DFT results

SrRuGa3 (space group C2/m, #12) | r2SCAN | solar absorptivity of the opaque material: 52 % | T_vis of a 10 nm film: 22 % | width of the energy range where the principal components of Re ε differ in sign: 0.00 eV | mean imaginary part of the interband dielectric function from 800 to 2500 nm: 15
FrCuMgSe2 (space group Cmme, #67) | r2SCAN+rVV10 | average volume per atom: 28.9 A^3/atom
AgPb2Br5 (space group C2/c) | r2SCAN+rVV10 | Bader partial charge averaged over Ag sites: 0.51 e | Bader partial charge averaged over Pb sites: 1.24 e | Bader partial charge averaged over Br sites: -0.60 e
Ca2Rh5GeSi2 (space group P4/mbm, #127) | r2SCAN | unscreened free-carrier plasma energy ħω_p: 2.95 eV | lowest bare plasma energy over all polarisations: 2.05 eV | lowest volume plasmon energy Ep: 13.22 eV | localized surface plasmon resonance quality factor −ε1/ε2 at 633 nm: 0.01 | solar absorptivity of the opaque material: 46 % | T_vis of a 10 nm film: 27 %
Rb3LiPu2Se6 (space group C2/m, #12) | r2SCAN+rVV10 | occupied Se 4p band centre relative to the VBM: -1.63 eV
Ti4CuSnC2 (space group P-6m2, #187) | r2SCAN | N(EF): 0.57 per eV per atom
CoAuSn4 (space group P4/mmm) | r2SCAN | imaginary part of the interband dielectric function at 0.5 eV: 48 | imaginary part of the interband dielectric function at 0.75 eV: 41 | imaginary part of the interband dielectric function at 1 eV: 37 | imaginary part of the interband dielectric function at 1.25 eV: 31 | imaginary part of the interband dielectric function at 1.5 eV: 34 | imaginary part of the interband dielectric function at 2 eV: 27
Cd(BH4)2 (cadmium borohydride) (space group P4_2nm, #102) | r2SCAN | Bader partial charge averaged over Cd sites: 1.16 e | Bader partial charge averaged over B sites: 1.76 e | Bader partial charge averaged over H sites: -0.59 e
Mg4Sb2N (space group I4/mmm) | r2SCAN | bulk elastic modulus: 67 GPa
Lu6Ge4O17 (space group P2/c, #13) | r2SCAN | elastic shear modulus: 51.0 GPa | modulus of elasticity in tension: 134 GPa | Poisson ratio: 0.32 | mass per unit volume: 7.31 g/cm3 | bulk modulus: 121 GPa | universal anisotropy: 0.96
MgCd2UO6 (space group P2_1/c, #14) | r2SCAN | m*_DOS (electrons): 26 m0 | Nc at room temperature: 3.3e+21 cm⁻³ | ΔE to next CB: 0.00 eV | hole effective mass: 1.8 m0 | hole DOS mass mdh: 2.0 m0 | VB effective density of states at room temperature: 6.9e+19 cm⁻³
Cs2RbTlI4 (space group P2/m) | r2SCAN shifted to the HSE06 gap + SOC | long-wavelength index of refraction: 1.85 | optical dielectric constant: 3.43 | n at 589 nm: 1.92 | long-wavelength birefringence: 0.013 | Δn at 589 nm: 0.019 | Abbe number Vd: 16